Computed values

LiTlGeF6 (space group P312, #149)
functional: DFT (LDA)
electron band mass: 0.55 mₑ